r²SCAN gives Mg$_{2}$Pd$_{3}$As$_{2}$ (C2/m) a states at the Fermi level of 0.35 per eV per atom. r²SCAN gives Ba$_{3}$Gd$_{2}$O$_{7}$ (I4/mmm) a states at the Fermi level of 0.12 per eV per atom.